First-principles data

| Compound | Symmetry | Theory | Bulk modulus B [GPa] |
|---|---|---|---|
| InGe2TaO8 | I-4m2, no. 119 | r2SCAN | 222 |